At the r²SCAN ΔSCF on r²SCAN+rVV10 geometries level, a C atom (in C6H6, which has no bond to the surface; bonded to H and 2 C; one of 6 alike) of reacted (benzene)(1,3-cyclohexadiene)ruthenium (split into C6H8Ru (on Mo and O) and C6H6 (with no bond to the surface)) on Mo(110), with half a layer of O in threefold hollows (2×1) (coverage 0.89 per nm²) (remark: not checked against measurements; other products may be lower; a charge-transfer final state, so the main line may lie higher) shows a core-level C 1s binding-energy shift (relative to C bonded to H, 2 C and Ru in gaseous Ru(C6H6)(chd), 1.41, 1.42 and 2.21 Å from its heavy neighbours, after adding the adsorbate-free surface's work function) of -1.07 eV and a final-state (screening) part of the C 1s shift (relative to C bonded to H, 2 C and Ru in gaseous Ru(C6H6)(chd), 1.41, 1.42 and 2.21 Å from its heavy neighbours, after adding the adsorbate-free surface's work function) of -1.59 eV.
At the HSE06 ΔSCF on r²SCAN+rVV10 geometries level, a C atom (in C4H8O; bonded to 2 H and 2 C; one of 2 alike) of reacted butanal (turned into C4H10NO (with NH2 from the slab, on Si)) on β-Si₃N₄(0001) slab terminated by 6.0 NH₂ and 6.0 NH per square nanometer of surface (θ = 0.67 nm⁻²) (remark: not checked against measurements; other products may be lower) shows a core-level C 1s binding-energy shift (relative to C bonded to 2 H and 2 C in gaseous butanal, 1.52 and 1.52 Å from its heavy neighbours) of -1.58 eV.
At the r²SCAN ΔSCF on r²SCAN+rVV10 geometries level, a C atom (in C8H10ORu; bonded to H, 2 C and Ru; one of 5 alike) of reacted RuCpEt(CO)2 (split into C8H10ORu (on Ru) and CO (on Ru)) on clean Ru(0001) surface (θ = 0.99 nm⁻²) (remark: not checked against measurements; other products may be lower; a charge-transfer final state, so the main line may lie higher) shows a core-level C 1s binding-energy shift (relative to C bonded to H, 2 C and Ru in gaseous RuCpEt(CO)2, after adding the adsorbate-free surface's work function) of -1.01 eV and a final-state (screening) part of the C 1s shift (relative to C bonded to H, 2 C and Ru in gaseous RuCpEt(CO)2, after adding the adsorbate-free surface's work function) of -1.93 eV.
According to PBEsol ΔSCF on r²SCAN+rVV10 geometries, a C atom (in C6H17HfN2O2; bonded to 2 H, N and C; one of 2 alike) of the adsorbed product of the step O-Hf(NEtMe)3* + H2O2 → O-Hf(NEtMe)2(OOH)* + HNEtMe (earlier: Hf(NEtMe)4 binds at O-H and loses NEtMe as HNEtMe) on α-cristobalite SiO2(101) with 4.9 single silanols per nm² (coverage 0.61 per nm²) (remark: not checked against measurements; the product may have lower forms) has a core-level C 1s binding-energy shift (relative to C bonded to 2 H, N and C in gaseous Hf(NEtMe)4) of -0.22 eV.
At the PBEsol ΔSCF on r²SCAN+rVV10 geometries level, a C atom (bonded to H, 2 C and Co; one of 5 alike) of intact adsorbed CoCp(CO)2 on clean Ir(111) surface (θ = 0.98 nm⁻²) (remark: not checked against measurements; partly dissociated, with a bond stretched by over 18%; at best metastable, as a reacted form is lower) shows a core-level C 1s binding-energy shift (relative to C bonded to H, 2 C and Co in gaseous CoCp(CO)2, after adding the adsorbate-free surface's work function) of -1.03 eV.
According to RPBE ΔSCF on r²SCAN+rVV10 geometries, a C atom (in C6H15InN; bonded to 3 H and In) of reacted (3-dimethylaminopropyl)dimethylindium (split into C6H15InN (on Cu) and CH3 (on Cu)) on clean Cu(111) surface (θ = 1.14 nm⁻²) (remark: not checked against measurements; other products may be lower) has a core-level C 1s binding-energy shift (relative to C bonded to 3 H and In in gaseous InMe2(dmp), after adding the adsorbate-free surface's work function) of -0.65 eV.
At the HSE06 ΔSCF on r²SCAN+rVV10 geometries level, a C atom (in C8H11O2Si; bonded to H and 2 C; one of 5 alike) of the adsorbed product of the step O-H* + SiPh(OMe)3 → O-SiPh(OMe)2* + MeOH on hydroxylated (0001) surface of α-Al₂O₃ with a bridging OH density of 15.3 nm⁻² (θ = 0.73 nm⁻²) (remark: not checked against measurements; the product may have lower forms) shows a core-level C 1s binding-energy shift (relative to C bonded to H and 2 C in gaseous SiPh(OMe)3, 1.39 and 1.40 Å from its heavy neighbours) of -0.71 eV.
At the PBEsol ΔSCF on r²SCAN geometries level, the Cᵢ-Mg_{Si} associate in 4H-SiC (4H polytype, charge 0, on the Si site with 4 C at 1.88 to 1.89 Å and the C site with 4 Si at 1.88 to 1.90 Å, atom: C with 1 C at 1.24 Å, 2 Si at 1.88 to 1.91 Å and 1 Mg at 2.26 Å, part of the defect) (remark: such values missed their lab check; less sure, as charge may have moved towards the hole) shows a core-level C 1s binding-energy shift (relative to the mean over C's sites in the perfect crystal) of 1.02 eV.
At the HSE06 ΔSCF on r²SCAN+rVV10 geometries level, a C atom (in C2H5O; bonded to 3 H and C) of reacted EtOH (split into C2H5O (on Hf) and H (on O)) on clean (001) face of HfO₂ in the monoclinic phase (θ = 0.95 nm⁻²) (remark: not checked against measurements; the surface is metastable, as it has a lower form; other products may be lower) shows a core-level C 1s binding-energy shift (relative to C bonded to 3 H and C in gaseous EtOH) of -0.45 eV.
According to r²SCAN ΔSCF on r²SCAN+rVV10 geometries, a C atom (bonded to 3 H and N; one of 6 alike) of intact adsorbed HfCp(NMe2)3 on clean (110) surface of RuAl (θ = 1.00 nm⁻²) (remark: not checked against measurements; partly dissociated, with a bond stretched by over 18%; at best metastable, as a reacted form is lower) has a core-level C 1s binding-energy shift (relative to C bonded to 3 H and N in gaseous HfCp(NMe2)3, after adding the adsorbate-free surface's work function) of -0.53 eV, an initial-state part of the C 1s shift (relative to C bonded to 3 H and N in gaseous HfCp(NMe2)3, after adding the adsorbate-free surface's work function) of 1.56 eV and a final-state (screening) part of the C 1s shift (relative to C bonded to 3 H and N in gaseous HfCp(NMe2)3, after adding the adsorbate-free surface's work function) of -2.09 eV.
According to HSE06 ΔSCF on r²SCAN+rVV10 geometries, a C atom (in C3H7O; bonded to 3 H and C; one of 2 alike) of reacted acetone (turned into C3H7O (with H from the slab, on Si)) on hydrogen-passivated Si(100)-2×1 surface with a single H on every dimer atom (θ = 0.85 nm⁻²) (remark: not checked against measurements; other products may be lower) has a core-level C 1s binding-energy shift (relative to C bonded to 3 H and C in gaseous acetone) of -1.70 eV.
At the HSE06 ΔSCF level, a C atom (bonded to 3 Si at 1.78 to 1.79 Å; 2.1 Å from the defect's centre; 6.0 Å into the 4H-SiC from the interface at the C face (000-1) of 4H-SiC) at a Si vacancy (charge -3; spin moment 1 μB; 3.9 Å into the 4H-SiC from the interface at the C face (000-1) of 4H-SiC) in a stack of 4H-SiC with SiO₂ films on its polar faces (model 4) (remark: atoms' shifts narrowly missed their lab check; one small model of the interface; the mean of any spin-split line) shows a core-level C 1s binding-energy shift (relative to the same atom without the defect) of -3.06 eV.
At the r²SCAN ΔSCF on r²SCAN+rVV10 geometries level, a C atom (in C2F3O; bonded to O and C, and to Si and Ni of the surface) of reacted CF3COOH (split into OH (on Si) and C2F3O (on Ni and Si)) on bare NiSi (010) substrate (Pnma axes, b < a, c) (θ = 0.89 nm⁻²) (remark: not checked against measurements; the thin slab distorts; the surface is metastable, as it has a lower form; other products may be lower) shows a core-level C 1s binding-energy shift (relative to C bonded to 2 O and C in gaseous CF3COOH, after adding the adsorbate-free surface's work function) of -7.27 eV, an initial-state part of the C 1s shift (relative to C bonded to 2 O and C in gaseous CF3COOH, after adding the adsorbate-free surface's work function) of -2.55 eV and a final-state (screening) part of the C 1s shift (relative to C bonded to 2 O and C in gaseous CF3COOH, after adding the adsorbate-free surface's work function) of -4.72 eV.
At the PBEsol ΔSCF on r²SCAN+rVV10 geometries level, a C atom (bonded to 3 H and Ga, and to Ti of the surface; one of 2 alike) of intact adsorbed GaMe3 on bare C54-phase TiSi₂(001) (θ = 0.64 nm⁻²) (remark: not checked against measurements; the thin slab distorts; the surface is metastable, as it has a lower form; at best metastable, as a reacted form is lower) shows a core-level C 1s binding-energy shift (relative to C bonded to 3 H and Ga in gaseous GaMe3, after adding the adsorbate-free surface's work function) of -1.77 eV.